Simulation summary

Calculations on Sc segregated at the Σ5 (210)[001] symmetric tilt grain boundary in fcc Ir (site of lowest segregation energy, one solute atom per 0.83 nm²) with r²SCAN yield a distance between the scandium solute and its closest iridium neighbor of 2.86 Å, a Sc solute charge from Bader analysis of 1.68 e and a Sc solute Voronoi volume of 17.5 Å³.